When a vacancy on As's site in zinc-blende GaAs [F-43m] (charge +3) is calculated with HSE06 (partly with r2SCAN force constants) + T-matrix (remark: not checked against measurements; the defect's scattering is probably a little low; a charged defect's resonance can depend on the cell's size; a lower structure may have been missed; this charge state may not be the stable one), the lowest resonant phonon-scattering frequency (sharp or broad, from the scattering phase shifts) is 3.5 THz.

We ran PBEsol (partly with r2SCAN force constants) + T-matrix on Sb replacing In (Sb_In) in rhombohedral GaInO4Zn [#160] (ordered cell, defect charge +2) (remark: not checked against measurements; the defect's scattering is probably a little low; a charged defect's resonance can depend on the cell's size; the real, disordered material conducts heat much less well) and found that its lowest resonant phonon-scattering frequency (sharp or broad, from the scattering phase shifts) is 2.4 THz.

When Sr on Al's site in alpha-Al2O3 [R-3c] (charge -1, Sr relaxed off the site) is calculated with PBEsol (partly with r2SCAN force constants) + T-matrix (remark: not checked against measurements; the defect's scattering is probably a little low; a charged defect's resonance can depend on the cell's size), the lowest resonant phonon-scattering frequency (sharp or broad, from the scattering phase shifts) is 3.6 THz.

When a substitutional Te impurity (Te_Ge) in α-Ge (charge state q = 0) is calculated with r2SCAN + T-matrix (remark: not checked against measurements; sensitive to a small gap between the defect's levels), the lowest resonant phonon-scattering frequency (sharp or broad, from the scattering phase shifts) is 4.8 THz.